Calculated properties

MoO₂, ultrathin sheet
functional: HSE06@PBE
conduction band minimum below the vacuum level: 5.32 eV

Mo₂SSe₃, ultrathin sheet, uniaxial strain ε_xx = +1.6%, x ∥ shortest lattice vector
functional: HSE06@PBE
remark: doubtful
conduction band minimum below the vacuum level: 3.34 eV

Ge₂SiP₃, ultrathin sheet, both in-plane lattice constants changed by +4.5%
functional: HSE06@PBE
conduction band minimum below the vacuum level: 4.11 eV

KI, ultrathin sheet, in the unit cell of TlI
functional: r²SCAN
conduction band minimum below the vacuum level: 1.25 eV

HfZrS₄, ultrathin sheet, both in-plane lattice constants changed by +6%
functional: MS2
conduction band minimum below the vacuum level: 4.93 eV

Al₈Te₂Se₅S, ultrathin sheet
functional: HSE06@PBE
conduction band minimum below the vacuum level: 3.56 eV

SnGeSe2, sheet, +1.6% uniaxial strain in its plane, at right angles to a shortest lattice vector
functional: HSE
remark: doubtful
conduction band minimum below the vacuum level: 3.15 eV

GeInSbTe₄, ultrathin sheet, in the unit cell of GeBiSbTe₄
functional: r²SCAN
remark: doubtful
conduction band minimum below the vacuum level: 4.96 eV

MgHgCl₄, ultrathin sheet
functional: GGA-PBEsol
conduction band minimum below the vacuum level: 4.71 eV

GeS2, sheet, +0.8% biaxial strain in its plane
functional: GGA-PBEsol
conduction band minimum below the vacuum level: 4.27 eV

Al₂SeS, ultrathin sheet
functional: GGA-PBE
remark: doubtful
conduction band minimum below the vacuum level: 4.25 eV

SnGeSeTe, ultrathin sheet, +1.6% in-plane uniaxial strain perpendicular to the shortest lattice vector, other dimensions fixed
functional: rSCAN
remark: doubtful
conduction band minimum below the vacuum level: 3.23 eV